Compound	Symmetry	System	Method	Remark	Result
polar orthorhombic Hf0.5Zr0.5O2 (space group 29) with cation-site Ca at 3.12% and compensating O vacancies on 1.56% of the O sublattice	-	film orientation (001), biaxial strain 0%, one Zr16Hf15CaO63 SQS, switching path: uniform, polar ↔ spacer layer swap	r2SCAN+rVV10	-	average relative displacement of anions and cations on polarization reversal 0.539 Å; effective charge per anion over the polarisation reversal path -1.97 e
amorphous SiO2 with 4.1 OH per nm²	-	F atom (bonded to Si of the surface; one of 2 alike) of reacted NF3 (split into FNO (with O from the slab, with no bond to the surface) and 2 × F (on Si)), coverage 0.69 per nm²	r2SCAN ΔSCF on r2SCAN+rVV10 geometries	its lab check passed, but had no case like this; one small patch, and a learned potential made the glass; the surface is metastable, as it has a lower form; other products may be lower	F 1s core-level binding energy (CLBE, from the surface's pre-adsorption vacuum level, aligned to one measured peak) 692.76 eV
bond cleavage in gaseous ZrBr3⁻ yielding ZrBr2⁻ and a neutral Br atom	-	-	ωB97M-V//ωB97X-D3(BJ)	not checked against measurements; a ground state's spin is unsure	D(0 K) 4.39 eV
β-Si3N4(0001) (6.0 NH2/nm², 6.0 NH/nm²)	-	C atom (in C4H12NSi; bonded to 3 H and C; one of 2 alike) of the adsorbed product of the step N-H* + SiH2(NEt2)2 → N-SiH2(NEt2)* + HNEt2, surface concentration Γ = 0.67 nm⁻²	r2SCAN ΔSCF on r2SCAN+rVV10 geometries	not checked against measurements; the product may have lower forms	core-level C 1s binding-energy shift (relative to C bonded to 3 H and C in gaseous SiH2(NEt2)2) -0.88 eV; initial-state part of the C 1s shift (relative to C bonded to 3 H and C in gaseous SiH2(NEt2)2) -0.16 eV; final-state (screening) part of the C 1s shift (relative to C bonded to 3 H and C in gaseous SiH2(NEt2)2) -0.72 eV
a shorted capacitor of tetragonal (P4mm) BaTiO3 (001) between Al(001) electrodes	-	17 cation planes thick, ending in TiO2, fcc Al strained to fit the film, abrupt single-domain model	PBEsol on r2SCAN+rVV10 geometries	not checked against measurements; carriers spilled into the film in r2SCAN+rVV10, so barriers and fields reflect a pinned band edge, not the interface	electric field in the film perpendicular to the interfaces (positive in the polarisation direction) 0.0 MV/cm
bare Mo(110)	-	C atom (in C6H16NSi; bonded to 3 H and C; one of 4 alike) of reacted SiH3(NiPr2) (split into C6H16NSi (on Mo) and H (on Mo)), coverage 0.89 per nm²	r2SCAN ΔSCF on r2SCAN+rVV10 geometries	its lab check passed, but had no case like this; other products may be lower; a charge-transfer final state, so the main line may lie higher	C 1s binding energy (referenced to the Fermi level, calibrated to one measured line) 284.64 eV
(100)-oriented HfF4 surface	-	reaction Hf(NMe2)* + F* + HNMe2(g) → Hf(NMe2)2* + HF(g) at a top Hf atom (originally bonded to 6 F), 1.52 nm² surface cell	ωB97M-V//r2SCAN+rVV10	not checked against measurements; a state may be metastable	reaction energy for uptake of the ligand 0.92 eV
the gas-phase ion-pair formation e⁻ + TeH(iPr) → Te(iPr)⁺ + H⁻ + e⁻	-	-	CCSD(T)//ωB97X-D3(BJ)	not checked against measurements	thermochemical threshold at 0 K 10.08 eV
gas-phase reaction WF6 + Si(NH2)(OSiH3)3 → W(NHSi(OSiH3)3)F5 + HF	-	second reactant: a molecular model of an amino group on oxide; surface modeled: silicon oxynitride	r2SCAN-D4//ωB97X-D3(BJ)	not checked against measurements	reaction enthalpy ΔH_r (298 K) 48.7 kJ mol⁻¹
In-Ga-Zn oxide (amorphous, 5:1:3 metal atomic ratio)	-	O atom (bonded to 1 In and 3 Zn; 3.67 Å from the defect) at an O vacancy (charge +2; the missing O was bonded to 3 In; nearest metals In at 2.3 Å, In at 2.6 Å, In at 2.6 Å, Zn at 2.9 Å and In at 2.9 Å)	r2SCAN meta-GGA	not checked against measurements; a learned potential made the glass; without the cell's charged background, about 0.2 eV higher per unit of positive charge; with the core hole its sign may differ	initial-state oxygen 1s core-electron binding energy minus its mean value in the film without defects 0.07 eV; defect-induced initial-state shift in the O 1s binding energy of the same atom 0.34 eV
alpha-gallium mononitride	-	vacant N site, net magnetization 0 μB (q = +1), 1 μB (q = 0)	HSE06 hybrid DFT	such energies were too low in their lab check	vertical optical ionization energy, electron to the conduction band, initial charge state 0 0.90 eV; vertical emission energy for recombination of a valence band hole with the defect in charge state 0 2.31 eV
reaction Ni(tmeda)* → Ni* + tmeda* on Ni-terminated δ-Ni2Si(100) (axes b < a < c)	-	tmeda: tetramethylethylenediamine	optB88-vdW//rev-vdW-DF2	this method puts whole depositions too far uphill	ΔE of reaction with adsorbates at infinite separation 0.05 eV
pristine α-Al2O3(0001)	-	Cl atom (in CH3Cl2Si; bonded to Si, and to Al of the surface) of reacted SiMeCl3 (split into CH3Cl2Si (on Al and O) and Cl (on Al)), surface concentration Γ = 0.73 nm⁻²	r2SCAN+rVV10	other products may be lower	d_Cl-Si 2.17 Å; adsorbate–surface Cl–Al bond length 2.38 Å; perpendicular height above the outermost heavy atom of the adsorbate-free substrate 2.4 Å
F⁻ + BI⁺ ion-pair channel of gas-phase BFI under electron impact	-	-	CCSD(T)//ωB97X-D3(BJ)	not checked against measurements	thermochemical threshold at 0 K 11.42 eV
HfCl4/monolayer WS2, freestanding	-	molecular adsorbate, areal density 0.72 nm⁻²	RPA@PBEsol//r2SCAN+rVV10	not checked against measurements	ΔE_ads (negative means binding) -0.40 eV
carbon (C)	Fd-3m, No. 227	slip by 1/2[1-10] on the (111) plane, shuffle-set slip, 2×10²⁰ valence-band holes per cubic centimeter	HSE06 on r2SCAN geometries	not checked against measurements	unstable SFE with both in-plane and out-of-plane relaxation 9711 mJ/m²